When an atomically thin sheet of NbRuTe$_{4}$ is calculated with DFT-PBEsol, the vacuum work function is 4.3 eV.